DFT results

GGA-PBEsol gives Mg4Ir10CoNiB4 (P4/m) a density of states within about 0.4 eV of the Fermi level of 0.606 states/eV per atom, a spin polarisation near the Fermi level of -13.49 %, a largest spin moment on one atom of 1.783 μB and an energy of mixing from Mg2Ir5NiB2 and Mg2Ir5CoB2 in the P4/mbm structure of 0.279 meV/atom.
GGA-PBE predicts that a neutral missing molybdenum atom (v_Mo) (site 2 of 2) in WMoN2 (P3m1) (calculated in a cell of 32 atoms) has a density of states within about 0.4 eV of the Fermi level of 0.370 states/eV per atom.
GGA-PBE gives GeScBiSe2Te2 (Pmm2) (remark: doubtful) a density of states within about 0.4 eV of the Fermi level of 0.129 states/eV per atom.
GGA-PBE gives neutral antisite bismuth on the gallium sublattice (Bi_Ga) (site 2 of 2) in InGa2Bi3 (P3m1) (calculated in a cell of 24 atoms) a density of states within about 0.4 eV of the Fermi level of 0.224 states/eV per atom.
GGA-PBEsol gives a neutral missing titanium atom (v_Ti) (next to 2 C and 4 N) in Ti5CN4 (C2/m) (calculated in a cell of 30 atoms) a density of states within about 0.4 eV of the Fermi level of 0.293 states/eV per atom.
GGA-PBE predicts that W3AlC2 (P63/mmc) has a density of states within about 0.4 eV of the Fermi level of 0.626 states/eV per atom.
GGA-PBE predicts that vanadium on the tungsten site in WMoSi4 (P4/mmm) (site fraction 1/4) has a density of states within about 0.4 eV of the Fermi level of 0.192 states/eV per atom.
GGA-PBE predicts that a neutral missing hafnium atom (v_Hf) in HfNbCrN3 (P3m1) (calculated in a cell of 24 atoms) (remark: doubtful: the cells may differ in a second way, such as a distortion that only some of them made, so their differences needn't come from the stated change) has a density of states within about 0.4 eV of the Fermi level of 0.302 states/eV per atom, a spin polarisation near the Fermi level of 0.41 %, a net spin moment of the cell of 9.989 μB and a largest spin moment on one atom of 2.135 μB.